SrRhIrSi2 [I-4m2] / DFT-r2SCAN / plasma frequency ω_p: 4.22 eV / root-mean-square Fermi velocity: 7.11 ×10⁵ m/s / product of electrical resistivity ρ and carrier mean free path λ: 20.4 ×10⁻¹⁶ Ω m² / ω_p,min: 3.70 eV / Drude plasma energy (maximum over directions): 5.10 eV / product of bulk resistivity and mean free path (ρ_0λ) along the optimal axis: 15.7 ×10⁻¹⁶ Ω m²
tetragonal Ba2LaF8 [I4/mmm, #139] / DFT-r2SCAN / plasma frequency ω_p: 0.46 eV / root-mean-square Fermi velocity: 0.49 ×10⁵ m/s / product of electrical resistivity ρ and carrier mean free path λ: 126 ×10⁻¹⁶ Ω m² / ω_p,min: 0.26 eV / Drude plasma energy (maximum over directions): 0.53 eV / product of bulk resistivity and mean free path (ρ_0λ) along the optimal axis: 94.1 ×10⁻¹⁶ Ω m²
Mn5Al [C2/m] / DFT-r2SCAN / plasma frequency ω_p: 2.48 eV / root-mean-square Fermi velocity: 2.59 ×10⁵ m/s / product of electrical resistivity ρ and carrier mean free path λ: 22.1 ×10⁻¹⁶ Ω m² / ω_p,min: 2.13 eV / Drude plasma energy (maximum over directions): 2.75 eV / product of bulk resistivity and mean free path (ρ_0λ) along the optimal axis: 18.5 ×10⁻¹⁶ Ω m²
tetragonal La2MnIr3Ge4 [P-4m2, #115] / DFT-r2SCAN / plasma frequency ω_p: 2.87 eV / root-mean-square Fermi velocity: 3.26 ×10⁵ m/s / product of electrical resistivity ρ and carrier mean free path λ: 21.9 ×10⁻¹⁶ Ω m² / ω_p,min: 1.19 eV / Drude plasma energy (maximum over directions): 3.42 eV / product of bulk resistivity and mean free path (ρ_0λ) along the optimal axis: 15.9 ×10⁻¹⁶ Ω m²
tetragonal Sr3Ca12Ag [P4/mmm, #123] / DFT-r2SCAN / plasma frequency ω_p: 2.93 eV / root-mean-square Fermi velocity: 3.40 ×10⁵ m/s / product of electrical resistivity ρ and carrier mean free path λ: 21.6 ×10⁻¹⁶ Ω m² / ω_p,min: 2.51 eV / Drude plasma energy (maximum over directions): 3.11 eV / product of bulk resistivity and mean free path (ρ_0λ) along the optimal axis: 19.0 ×10⁻¹⁶ Ω m²
monoclinic Ca8ZnGa2 [C2/m, #12] / DFT-r2SCAN / plasma frequency ω_p: 1.83 eV / root-mean-square Fermi velocity: 3.46 ×10⁵ m/s / product of electrical resistivity ρ and carrier mean free path λ: 53.6 ×10⁻¹⁶ Ω m² / ω_p,min: 1.26 eV / Drude plasma energy (maximum over directions): 2.11 eV / product of bulk resistivity and mean free path (ρ_0λ) along the optimal axis: 42.5 ×10⁻¹⁶ Ω m²
LiGe [I41/amd] / DFT-r2SCAN / plasma frequency ω_p: 4.86 eV / root-mean-square Fermi velocity: 8.39 ×10⁵ m/s / product of electrical resistivity ρ and carrier mean free path λ: 18.4 ×10⁻¹⁶ Ω m² / ω_p,min: 4.54 eV / Drude plasma energy (maximum over directions): 5.01 eV / product of bulk resistivity and mean free path (ρ_0λ) along the optimal axis: 17.3 ×10⁻¹⁶ Ω m²
Ti4VH10 [I4/m] / DFT-r2SCAN / plasma frequency ω_p: 2.68 eV / root-mean-square Fermi velocity: 2.11 ×10⁵ m/s / product of electrical resistivity ρ and carrier mean free path λ: 16.5 ×10⁻¹⁶ Ω m² / ω_p,min: 2.60 eV / Drude plasma energy (maximum over directions): 2.72 eV / product of bulk resistivity and mean free path (ρ_0λ) along the optimal axis: 15.6 ×10⁻¹⁶ Ω m²
Y2IrAg [Fm-3m] / DFT-r2SCAN / plasma frequency ω_p: 4.97 eV / root-mean-square Fermi velocity: 6.01 ×10⁵ m/s / product of electrical resistivity ρ and carrier mean free path λ: 12.2 ×10⁻¹⁶ Ω m²
monoclinic Sr8Ca3 [C2/m, #12] / DFT-r2SCAN / plasma frequency ω_p: 2.95 eV / root-mean-square Fermi velocity: 4.47 ×10⁵ m/s / product of electrical resistivity ρ and carrier mean free path λ: 28.1 ×10⁻¹⁶ Ω m² / ω_p,min: 2.84 eV / Drude plasma energy (maximum over directions): 3.07 eV / product of bulk resistivity and mean free path (ρ_0λ) along the optimal axis: 26.5 ×10⁻¹⁶ Ω m²
monoclinic Ti4Nb2In [C2/m, #12] / DFT-r2SCAN / plasma frequency ω_p: 2.90 eV / root-mean-square Fermi velocity: 2.54 ×10⁵ m/s / product of electrical resistivity ρ and carrier mean free path λ: 16.1 ×10⁻¹⁶ Ω m² / ω_p,min: 1.99 eV / Drude plasma energy (maximum over directions): 3.50 eV / product of bulk resistivity and mean free path (ρ_0λ) along the optimal axis: 11.5 ×10⁻¹⁶ Ω m²
cubic Ta6NiAu [Pm-3, #200] / DFT-r2SCAN / plasma frequency ω_p: 3.95 eV / root-mean-square Fermi velocity: 2.68 ×10⁵ m/s / product of electrical resistivity ρ and carrier mean free path λ: 9.63 ×10⁻¹⁶ Ω m²
orthorhombic Sc3IrIn2 [Cmmm, #65] / DFT-r2SCAN / plasma frequency ω_p: 2.81 eV / root-mean-square Fermi velocity: 3.61 ×10⁵ m/s / product of electrical resistivity ρ and carrier mean free path λ: 23.8 ×10⁻¹⁶ Ω m² / ω_p,min: 2.07 eV / Drude plasma energy (maximum over directions): 3.31 eV / product of bulk resistivity and mean free path (ρ_0λ) along the optimal axis: 17.2 ×10⁻¹⁶ Ω m²
monoclinic Ag3Cl8 [C2/m, #12] / r²SCAN+rVV10 / plasma frequency ω_p: 0.29 eV / root-mean-square Fermi velocity: 1.11 ×10⁵ m/s / product of electrical resistivity ρ and carrier mean free path λ: 696 ×10⁻¹⁶ Ω m² / ω_p,min: 0.19 eV / Drude plasma energy (maximum over directions): 0.36 eV / product of bulk resistivity and mean free path (ρ_0λ) along the optimal axis: 484 ×10⁻¹⁶ Ω m²
orthorhombic ordered SrAu3Ge0.5Si0.5 [Pmmn, #59] / DFT-r2SCAN / plasma frequency ω_p: 4.56 eV / root-mean-square Fermi velocity: 6.93 ×10⁵ m/s / product of electrical resistivity ρ and carrier mean free path λ: 17.5 ×10⁻¹⁶ Ω m² / ω_p,min: 3.87 eV / Drude plasma energy (maximum over directions): 5.32 eV / product of bulk resistivity and mean free path (ρ_0λ) along the optimal axis: 13.8 ×10⁻¹⁶ Ω m²
monoclinic YNi3ZnAl [P2/m, #10] / DFT-r2SCAN / plasma frequency ω_p: 4.77 eV / root-mean-square Fermi velocity: 4.76 ×10⁵ m/s / product of electrical resistivity ρ and carrier mean free path λ: 11.2 ×10⁻¹⁶ Ω m² / ω_p,min: 4.32 eV / Drude plasma energy (maximum over directions): 5.33 eV / product of bulk resistivity and mean free path (ρ_0λ) along the optimal axis: 8.57 ×10⁻¹⁶ Ω m²
tetragonal CeNi2Sn2 [I4/mmm, #139] / DFT-r2SCAN / plasma frequency ω_p: 3.61 eV / root-mean-square Fermi velocity: 3.52 ×10⁵ m/s / product of electrical resistivity ρ and carrier mean free path λ: 14.9 ×10⁻¹⁶ Ω m² / ω_p,min: 3.29 eV / Drude plasma energy (maximum over directions): 3.76 eV / product of bulk resistivity and mean free path (ρ_0λ) along the optimal axis: 14.1 ×10⁻¹⁶ Ω m²
tetragonal CrMnFe [I4mm, #107] / DFT-r2SCAN / plasma frequency ω_p: 3.96 eV / root-mean-square Fermi velocity: 4.25 ×10⁵ m/s / product of electrical resistivity ρ and carrier mean free path λ: 14.4 ×10⁻¹⁶ Ω m² / ω_p,min: 2.48 eV / Drude plasma energy (maximum over directions): 4.53 eV / product of bulk resistivity and mean free path (ρ_0λ) along the optimal axis: 11.2 ×10⁻¹⁶ Ω m²
orthorhombic TmPd2Si [Pnma, #62] / DFT-r2SCAN / plasma frequency ω_p: 2.54 eV / root-mean-square Fermi velocity: 3.72 ×10⁵ m/s / product of electrical resistivity ρ and carrier mean free path λ: 30.5 ×10⁻¹⁶ Ω m² / ω_p,min: 2.07 eV / Drude plasma energy (maximum over directions): 3.13 eV / product of bulk resistivity and mean free path (ρ_0λ) along the optimal axis: 20.6 ×10⁻¹⁶ Ω m²
tetragonal HfNb2Zn [P4/mmm, #123] / DFT-r2SCAN / plasma frequency ω_p: 4.34 eV / root-mean-square Fermi velocity: 4.26 ×10⁵ m/s / product of electrical resistivity ρ and carrier mean free path λ: 11.9 ×10⁻¹⁶ Ω m² / ω_p,min: 4.25 eV / Drude plasma energy (maximum over directions): 4.52 eV / product of bulk resistivity and mean free path (ρ_0λ) along the optimal axis: 11.1 ×10⁻¹⁶ Ω m²
Ta2V [Cmcm] / DFT-r2SCAN / plasma frequency ω_p: 2.60 eV / root-mean-square Fermi velocity: 2.93 ×10⁵ m/s / product of electrical resistivity ρ and carrier mean free path λ: 23.2 ×10⁻¹⁶ Ω m² / ω_p,min: 1.91 eV / Drude plasma energy (maximum over directions): 2.98 eV / product of bulk resistivity and mean free path (ρ_0λ) along the optimal axis: 19.4 ×10⁻¹⁶ Ω m²
Ti2Mo4Ga3C3 [C2/c] / DFT-r2SCAN / plasma frequency ω_p: 3.04 eV / root-mean-square Fermi velocity: 3.22 ×10⁵ m/s / product of electrical resistivity ρ and carrier mean free path λ: 18.7 ×10⁻¹⁶ Ω m² / ω_p,min: 2.04 eV / Drude plasma energy (maximum over directions): 3.51 eV / product of bulk resistivity and mean free path (ρ_0λ) along the optimal axis: 14.7 ×10⁻¹⁶ Ω m²
InSnBi2 [P4/mmm] / r²SCAN+rVV10 / plasma frequency ω_p: 8.29 eV / root-mean-square Fermi velocity: 11.9 ×10⁵ m/s / product of electrical resistivity ρ and carrier mean free path λ: 8.92 ×10⁻¹⁶ Ω m² / ω_p,min: 8.26 eV / Drude plasma energy (maximum over directions): 8.35 eV / product of bulk resistivity and mean free path (ρ_0λ) along the optimal axis: 8.75 ×10⁻¹⁶ Ω m²
cubic YbMgCd2 [Fm-3m, #225] / DFT-r2SCAN / plasma frequency ω_p: 4.43 eV / root-mean-square Fermi velocity: 4.82 ×10⁵ m/s / product of electrical resistivity ρ and carrier mean free path λ: 12.8 ×10⁻¹⁶ Ω m²